| Compound | Symmetry | Theory | Enthalpy of formation [eV atom⁻¹] |
|---|---|---|---|
| Ti2Mo2C3 | C2/m, no. 12 | r2SCAN meta-GGA | -0.62 |
| Sr2Zn2TiN4 | P-1 | r2SCAN meta-GGA | -0.93 |
| BaMnSbSe4 | P-1, no. 2 | r2SCAN meta-GGA | -0.99 |
| CuC | P-3m1 | r²SCAN+rVV10 | 0.07 |
| Mo3Be4B4 | I4/mmm, no. 139 | r2SCAN meta-GGA | -0.32 |
| WCu3As4 | Cm | r²SCAN+rVV10 | 0.01 |
| MgCr(CO3)2 | P-1, no. 2 | r²SCAN+U+rVV10 | -1.91 |
| In2GeTe4 | I4 | r²SCAN+rVV10 | -0.22 |
| TiC10 | Cmmm, no. 65 | r2SCAN meta-GGA | 0.09 |
| Ta10Ag10Zn17Ge4 | P4/m, no. 83 | r2SCAN meta-GGA | -0.11 |
| Na2Li2AgCl5 | Immm, no. 71 | r2SCAN meta-GGA | -1.78 |
| Mg17Ni8Al8SiO17 | P4/mmm, no. 123 | r2SCAN meta-GGA | -2.15 |
| BaFeTe3 | Cmcm, no. 63 | r2SCAN meta-GGA | -0.84 |
| ScOsO4 | I-4m2, no. 119 | HSE06 hybrid DFT | -2.04 |
| Zn2Au2O3 | P21/c, no. 14 | r2SCAN meta-GGA | -0.94 |
| In4As2Se3 | Cc, no. 9 | r²SCAN+rVV10 | -0.52 |
| VC7S2 | P3, no. 143 | r2SCAN meta-GGA | -0.31 |
| Pb2ZrO5 | P21/c | r²SCAN+rVV10 | -2.11 |
| CrRu3Si4 | P21, no. 4 | r2SCAN meta-GGA | -0.55 |
| LaNdAcMnPO3Te | P4/nmm | HSE06 hybrid DFT | -2.67 |
| SrMnSO6 | P312, no. 149 | r²SCAN+U | -1.94 |
| Bi3HfIr4O14 | R-3m, no. 166 | r2SCAN meta-GGA | -1.40 |
| Cu3GaO6 | P2/m, no. 10 | r2SCAN meta-GGA | -0.91 |
| Ti2SiS5 | R-3m | r²SCAN+rVV10 | -1.16 |
| Mn2VTe5 | P-1, no. 2 | r²SCAN+rVV10 | -0.48 |
| ScNiP | P-6m2 | r2SCAN meta-GGA | -1.25 |
| SrMn2AlAsO3 | I4mm, no. 107 | r2SCAN meta-GGA | -2.03 |
| Ba2AgTaO5 | I4/mmm, no. 139 | r2SCAN meta-GGA | -2.51 |
| Rb4MoS5 | P21, no. 4 | r2SCAN meta-GGA | -1.13 |
| YRuO6Cl | Pc, no. 7 | r²SCAN+rVV10 | -1.50 |
| GeIr2O7 | P-421m | r²SCAN+rVV10 | -1.12 |
| YTaF8 | C2/c, no. 15 | r²SCAN+rVV10 | -3.87 |